First-principles data

luzonite Ga₃AlAs₄ (P4̄3m, cubic), Ca substituting for Ga, chemically ordered alloy / r²SCAN / distance from the Ca atom to its nearest neighbour, As (charge 0): 2.76 Å / displacement of the Ca atom from the lattice site (charge 0): 0.43 Å / distance from the Ca atom to its nearest neighbour, As (charge -1): 2.74 Å / displacement of the Ca atom from the lattice site (charge -1): 0.05 Å